Calculated properties

- Pt2Ga in #194: DFT-r2SCAN dNN(Pt–Ga) 2.49 Å, Pt–Pt nearest-neighbor distance 2.80 Å
- CaRhSn in #62: DFT-r2SCAN mean atoms-in-molecules (AIM) basin volume for Ca 13.9 Å³, mean atoms-in-molecules (AIM) basin volume for Rh 26.6 Å³, mean atoms-in-molecules (AIM) basin volume for Sn 24.9 Å³
- La2PtCuGe2 in P-6m2: DFT-r2SCAN La 5d electron count per atom (filled states) 2.0, occupied La 5d band center relative to the Fermi level -2.33 eV, La 4f electron count per atom (filled states) 0.2, occupied La 4f band center relative to the Fermi level -1.51 eV, Pt 5d electron count per atom (filled states) 8.9, occupied Pt 5d band center relative to the Fermi level -3.42 eV
- CsAlVO(PO4)2·H2O in P21/c: r²SCAN+U V/N 13.0 A^3/atom
- Nb3Mo3B4 in #38: DFT-r2SCAN elastic modulus c11 500 GPa, elastic modulus c12 165 GPa, elastic modulus c13 168 GPa, elastic modulus c22 521 GPa, elastic modulus c23 172 GPa, elastic modulus c33 516 GPa
- Ca4Al3Sn in #25: DFT-r2SCAN V/N 29.1 A^3/atom
- Na2PdH6 in #225: DFT-r2SCAN sodium electric field gradient (Vzz) 0.00 ×10²¹ V/m², palladium electric field gradient (Vzz) 0.00 ×10²¹ V/m², hydrogen electric field gradient (Vzz) 1.06 ×10²¹ V/m², EFG asymmetry (H) 0.00, absolute value of eQV_zz/h at the hydrogen nucleus 0.073 MHz, highest H NQR frequency 0.055 MHz
- Sc4Mo2Si3C3 in #15: DFT-r2SCAN molybdenum electric field gradient (Vzz) 1.99 ×10²¹ V/m², EFG asymmetry (Mo) 0.33, absolute value of eQV_zz/h at the molybdenum nucleus 1.06 MHz, highest Mo NQR frequency 0.312 MHz
- PtAsP in #14: DFT-r2SCAN σ_abs/V for a small spherical nanoparticle in water at λ = 400–700 nm 6.6 μm²/μm³, σ_abs/V for a small spherical nanoparticle in water at λ = 700–1350 nm 0.74 μm²/μm³
- MgNi6Sn6 in #191: DFT-r2SCAN optical dielectric constant (real part, 633 nm) 0.38, imaginary part of the dielectric constant at a wavelength of 633 nm 19
- Ni3As2 in C2/m: DFT-HSE06 calculated energy band gap 0.00 eV
- Cs5NbS4Br2 in #38: r²SCAN+rVV10 average net Bader charge per Cs atom 0.82 e, average net Bader charge per Nb atom 1.96 e, average net Bader charge per S atom -1.11 e, average net Bader charge per Br atom -0.83 e